HSE06 ΔSCF on r²SCAN geometries predicts that a metal with a share of the trapped electrons at an O vacancy holding one H (charge -1; with two electrons trapped on metals) in amorphous InZnO_x (In/Zn = 1/1) (remark: not checked against measurements; a learned potential made the glass; most sites may ionize in a larger cell; most sites are probably less stable than at charge +1) has a site-to-site variation (1σ) in the Zn 2p core-level shift across the 7 sites where the atom in question is Zn of 0.34 eV.

r²SCAN ΔSCF predicts that the nearest metal to an H on metal at an O vacancy holding one H (charge -1; with two electrons trapped on metals) in a-In–Ga–Zn–O with cation ratio In:Ga:Zn = 1:3:6 (remark: not checked against measurements; a learned potential made the glass; some sites may ionize in a larger cell; some sites include a lasting rearrangement of the glass; most sites are probably less stable than at charge +1) has a site-to-site variation (1σ) in the Zn 2p core-level shift across the 16 sites where the atom in question is Zn of 0.25 eV.